DFT results

Compound & Functional & Al-C distance in the transition state (breaking bond) [Å] & Magnitude of the transition state's imaginary frequency (rigid slab) [cm-1] & Net Bader charge on the adsorbate in the transition state [e] & Zero-point correction to the forward barrier [eV] \\
\hline
reaction Al(EtCp)(CH3)* → Al(CH3)* + (EtCp)* on Al-terminated NiAl(100) & rev-vdW-DF2 & 2.40 & 341 & -2.15 & -0.04 \\